Task: estimate the r²SCAN-D4//ωB97X-D3(BJ) result for the gas-phase dissociative electron attachment e⁻ + GaCl3(NHMe2) → GaCl2(NHMe2) + Cl⁻ (remark: not checked against measurements).
Answer: thermochemical onset at 0 K 0.90 eV

Q: What does scalar-relativistic r²SCAN give for a neutral Ag atom interacting with a neutral Sb atom in vacuum (lowest-lying electronic state obtained)?
A: The energy of the next electron configuration found above the lowest at 0.5 Å separation is 0.81 eV, the energy of the next electron configuration found above the lowest at 0.6 Å separation is 0.99 eV, the energy of the next electron configuration found above the lowest at 1.1 Å separation is 0.75 eV, the energy of the next electron configuration found above the lowest at 1.2 Å separation is 0.47 eV, the energy of the next electron configuration found above the lowest at 1.3 Å separation is 0.05 eV and the energy of the next electron configuration found above the lowest at 1.4 Å separation is 0.50 eV.

Q: What does RPBE give for hexagonal tantalum(III) nitride [P-6m2, no. 187] (WC-type, (11-22)[11-2-3] shear, other stress components relaxed)?
A: The true stress in shear at 1.4% strain is 3.74 GPa, the true stress in shear at 3.5% strain is 9.28 GPa, the true stress in shear at 7% strain is 18.2 GPa, the true stress in shear at 10.5% strain is 26.5 GPa, the true stress in shear at 14% strain is 33.9 GPa and the true stress in shear at 17.5% strain is 39.8 GPa.

Task: estimate the DFT (r2SCAN) result for the hydrogen-arsenic pair (H_i–As_Si) in alpha-quartz silicon(IV) oxide [P3221, no. 154] (charge 0, C1 symmetry, local vibrational mode: the 3rd highest of 4, in a phonon gap) (remark: its lab check passed, but had no case like this).
Answer: Δω_harm (H→D at the defect) -4.7 cm⁻¹ and H/D wavenumber ratio in the harmonic approximation on deuteration of the defect 1.005

Task: estimate the ωB97M-V//ωB97X-D3(BJ) result for gaseous MoBr(CO)2 (name: bromodicarbonylmolybdenum) (remark: a ground state's spin is unsure).
Answer: ground-state multiplicity 4

Task: estimate the r²SCAN+rVV10 result for (benzene)(1,3-cyclohexadiene)ruthenium adsorbed on bare RuAl(110) (1.00 intact molecules per nm²) (remark: partly dissociated, with a bond stretched by over 18%; at best metastable, as a reacted form is lower in r2SCAN+rVV10).
Answer: net charge of the adsorbed species by Bader partitioning -1.13 e and work function shift upon adsorption -1.51 eV

Task: estimate the r²SCAN+rVV10 result for BCl3 adsorbed on Mo(110), with half a layer of O in threefold hollows (2×1) (coverage 0.89 per nm², intact) (remark: at best metastable, as a reacted form is lower in r2SCAN+rVV10).
Answer: net charge of the adsorbed species by Bader partitioning 0.00 e and work function shift upon adsorption -0.21 eV

Task: estimate the B2GP-PLYP-D3(BJ)//ωB97X-D3(BJ) result for the gas-phase dissociative electron attachment e⁻ + Si(OMe)3(StBu) → Si(OMe)2(StBu) + OCH3⁻ (remark: not checked against measurements).
Answer: thermochemical onset at 0 K 3.66 eV

Task: estimate the binary-encounter-Bethe (BEB) theory on Hartree-Fock orbitals with an ωB97M-V threshold result for gaseous Ph (name: phenyl radical) (remark: not checked against measurements).
Answer: incident electron energy at maximum ionization cross section 74 eV

Task: estimate the DFT (r2SCAN) result for an In atom (bonded to 6 O at 2.07 to 2.33 Å) in amorphous indium gallium zinc oxide with an atomic ratio of In:Ga:Zn = 10:1:1 (non-defective cell, melt-quench realization 1) (remark: such values missed their lab check, which had only other elements; a learned potential made the glass).
Answer: indium-115 quadrupolar coupling C_Q 153 MHz and η (EFG) 0.03

Task: estimate the B2GP-PLYP-D3(BJ)//ωB97X-D3(BJ) result for the gas-phase dissociative ionization e⁻ + MoOCl(OiPr) → MoOCl⁺ + OiPr + 2 e⁻ (remark: not checked against measurements).
Answer: thermochemical onset at 0 K 12.57 eV

Q: What does DFT (r2SCAN) give for an O atom (bonded to 2 In and 1 Zn; 3.36 Å from the defect) at an O vacancy (charge +2; the missing O was bonded to 1 In and 2 Ga; nearest metals Ga at 2.4 Å, Zn at 2.7 Å, Ga at 2.7 Å, In at 2.8 Å and Zn at 2.8 Å) in amorphous InGaZnO4 (cooled at 3 K/ps) (remark: such values missed their lab check; a learned potential made the glass)?
A: The ¹⁷O QCC (C_Q) is 4.96 MHz and the η (EFG) is 0.24.

Q: What does r²SCAN+rVV10 with HSE06 band edges give for interstitial silicon in cubic ordered In0.75Al0.25As [P-43m, no. 215] (atomically ordered alloy, growth limit most favourable to defect formation, silicon chemical potential of 0 eV measured from the element) (remark: a lower state may be missing; not checked against measurements)?
A: The energy of formation for net charge +3 with the electron chemical potential at the VBM is 1.79 eV, the energy of formation for net charge +2 with the electron chemical potential at the VBM is 1.71 eV, the energy of formation for net charge 0 with the electron chemical potential at the VBM is 3.62 eV, the energy of formation for net charge -1 with the electron chemical potential at the VBM is 5.29 eV and the ΔH_f (E_F = E_VBM + E_g/2) is 2.74 eV.

Task: estimate the harmonic transition-state theory on rev-vdW-DF2 result for CH3 transfer from adsorbed Si(CH3)(OC(CH3)(CHC(CH3)(O))) to the Co(0001) surface leaving adsorbed SiOC(CH3)(CHC(CH3)(O)) (remark: this method missed its lab check on barriers).
Answer: log10 of the forward rate constant in s⁻¹ at 200 °C -5.4, log10 of the forward rate constant in s⁻¹ at 300 °C -2.1, log10 of the forward rate constant in s⁻¹ at 400 °C 0.1 and log10 of the reverse reaction rate per site in s⁻¹ at unit coverages and 300 °C 3.7

Task: estimate the r²SCAN ΔSCF on r²SCAN+rVV10 geometries result for a surface O atom (bonded to H, and to Si of the adsorbate; donating an H bond to O; 0.1 Å below the adsorbate-free surface's top heavy atom) beside reacted SiBr4 (split into Br3HOSi (with OH from the slab, with no bond to the surface) and Br (on Al)) on OH-terminated amorphous Al2O3 (7.2 OH nm⁻²) (θ = 0.90 nm⁻²) (remark: its lab check passed, but had no case like this; one small patch, and a learned potential made the glass; the surface is metastable, as it has a lower form; other products may be lower).
Answer: O 1s XPS binding energy referred to the vacuum level of the surface before adsorption and calibrated to a single measured peak 537.09 eV, O 1s binding energy shift relative to the substrate peak 1.06 eV, initial-state contribution to the substrate-referenced oxygen 1s binding-energy shift 0.67 eV and ΔBE_final(O 1s) vs. substrate peak 0.39 eV

Q: What does ωB97X-D3(BJ) give for gaseous SiF(NH2)2⁻ (singlet, anion of: diamidofluorosilicon)?
A: The Si–F distance is 1.723 Å, the Si–N interatomic distance (central atom to ligand) is 1.805 Å, the fluorine–silicon–nitrogen angle is 99 ° and the angle between two Si–N bonds is 97 °.